Simulation summary

With r2SCAN, we obtain for an O vacancy holding one H in amorphous In-Ga-Mg oxide (In:Ga:Mg = 1:1:1) (charge 0, with H bonded to In at 1.81 Å, Mg at 2.00 Å, and 2.54 Å from the nearest O) (remark: a learned potential made the glass) a Q_B(H) of -0.53 e.
With HSE06-D3(BJ)//r²SCAN+rVV10 with a ωB97M-V cluster correction, we obtain for the etch step (*N)2SiF2 + HF(g) + HF(g) → (*N)SiF3 + *NH + HF(g) (HF breaking the Si-N back bond, with a second HF as the proton's relay; once the site has reacted with 1 HF; the site also has a dative bond to *NH2) on β-Si₃N₄(0001) with a mixed termination of 6.0 NH and 6.0 F per nm² (simulation cell of 1.50 nm²) (remark: not checked against measurements; other bonds change too) a ΔE (separated reactants → separated products) of -1.49 eV, a final-state energy relative to the separated reactants (products still adsorbed) of -1.82 eV and an E_des of the gaseous product of 0.32 eV.
With ωB97M-V/SMD//B3LYP-D4, we obtain for the aqueous cleavage of the Ga-O bond of [Ga(OH)3-OSi(OH)3]⁻ (a cluster model of a silicate of Ga) by H2O2 (keeping its O-O bond) (pathway with the entering group first bound to the metal, at 1 M etchant with 3 more explicit waters) (remark: this method missed its lab check; includes the metal's uptake of water; the metal may hold too few waters; forms with a further bridge, which can be much lower, were left out) an E_el(TS1) − E_el(separated reactants) for Ga–O bond formation with H transfer of -23.5 kJ/mol.
Calculations on Sn on the Al site at the Σ3 (111)[11̄0] symmetric tilt grain boundary of CsCl-type NiAl (boundary loaded with 1.76 solute atoms per nm²) with r2SCAN yield a nearest-neighbor Sn-Ni distance (shortest) of 2.65 Å, a nearest-neighbor Sn-Al distance (shortest) of 3.00 Å, a net atomic charge of the Sn solute from Bader analysis of 0.24 e and a segregation-induced normal expansion of the grain boundary, relative to the undecorated boundary of 0.09 Å.
With PBEsol, we obtain for the 8-formula-unit perovskite SrHfO₃ cell containing 1 Mg and 1 W in place of Hf atoms (energetically most favorable arrangement found, stress-free cell (P1̄)) (remark: not checked against measurements) a lowest non-acoustic phonon frequency at the gamma point (40-atom cell, LO-TO splitting omitted) of 65 cm^-1 and a highest Γ-point optical phonon frequency (40-atom cell, without LO-TO splitting) of 831 cm^-1.
With HSE06 on r²SCAN geometries, we obtain for substitutionally Mo-doped MgZnO₂ (Pmc21, 6.25% of Zn sites, 1.3×10²¹ cm⁻³) (ordered alloy, periodic array of neutral dopants, at the undoped r2SCAN lattice, site symmetry 1, no spin-orbit coupling) (remark: not checked against measurements; another form is close in energy, and other methods may prefer it) a computed mean energy of the lowest majority-spin Mo d level in the gap above the valence band edge of 2.22 eV, a computed bottom of the lowest majority-spin Mo d level in the gap (above the valence band edge) of 2.13 eV, a computed upper edge of the lowest majority-spin Mo d gap state, relative to the VBM of 2.31 eV, an occupation of the lowest Mo d gap level in the majority-spin channel of 100 % and a share on Mo of the lowest majority-spin Mo d level in the gap of 80 %.
With LC-ωPBE-D3(BJ)/SMD//B3LYP-D4, we obtain for aqueous-phase scission of the titanium–oxygen bond in Ti(OH)₃-OTi(OH)₃ (a molecular model for TiO₂) by H₃PO₄ (pathway with the entering group first bound to the metal, at 1 M etchant with 4 more explicit waters) (remark: this method missed its lab check; the change with temperature is unreliable; a lower path may exist; the metal has fewer neighbors than in many solids, so may react far more easily than its film; the metal may hold too few waters; ωB97M-V's barriers on metals are below measured ones; forms with a further bridge, which can be much lower, were left out) a log10 of the per-bond transition state theory rate in s⁻¹ at 80 °C in 1 M etchant of 6.3 and a log10 of the per-bond transition state theory rate in s⁻¹ at 160 °C in 1 M etchant of 7.6.
Calculations on the reaction Sn* + 2 Zn(CH3)2(g) → [2 Zn in Sn's place]* + Sn(CH3)4(g) at a top Sn atom (originally bonded to 5 O) on bare (110) surface of rutile SnO₂ (surface area of 1.29 nm² per cell) with RPBE//r²SCAN+rVV10 (remark: not checked against measurements; sensitive to the slab's thickness) yield an energy change of the conversion reaction of -0.43 eV.
With HSE06 on r²SCAN geometries, we obtain for a Zn atom (bonded to 4 O; 3.99 Å from the defect) at an O vacancy holding one H (charge -1; as H on metal; the missing O was bonded to 3 In and 1 Zn; nearest metals In at 1.6 Å, In at 2.0 Å, Zn at 2.3 Å, In at 2.7 Å and In at 3.6 Å) in amorphous In-Zn oxide (In:Zn = 1:3) (remark: such values missed their lab check; a learned potential made the glass; it may ionize in a larger cell; metals trap two of the electrons, and in HSE06 such forms are almost never as stable as charge +1) a C_Q(⁶⁷Zn) of 20.6 MHz.
With r²SCAN+rVV10, we obtain for a shorted FeCAP made of (001)-oriented Pca21 Hf₀.₅Zr₀.₅O₂ and (111)-oriented, titanium-terminated TiN electrodes (8 cation planes (ordered alloy), rock-salt TiN under strain to fit the film, abrupt single-domain interfaces, polarization taken relative to cubic fluorite, Ru for the metal of the electrode's first plane at the top interface, polarized toward the top interface) (remark: not checked against measurements) an out-of-plane polarisation at the film centre normalised to the bulk value of 125 %.
With r²SCAN+rVV10, we obtain for a rocksalt (RS) AlN supercell with substitutional doping of 8.33 Si per 100 cations and 8.33 C per 100 anions (zero pressure, one Al₄₄Si₄C₄N₄₄ SQS) (remark: not checked against measurements) a unit-cell parameter a of 4.038 Å.
With HSE06, we obtain for S on N's site next to a vacancy of B in BN (space group F-43m) (charge -1, spin 1/2, about C3v symmetry, nucleus: B with 4 N at 1.51 to 1.60 Å, 3.52 Å from the atom with the most spin, mean of 3 alike) a ¹¹B quadrupolar coupling constant C_Q of -0.80 MHz, an EFG asymmetry parameter η of 0.34, a net unpaired spin inside the atomic Voronoi polyhedron of 0.007 electrons and a PAW-sphere p spin population of the atom of 0.002 electrons.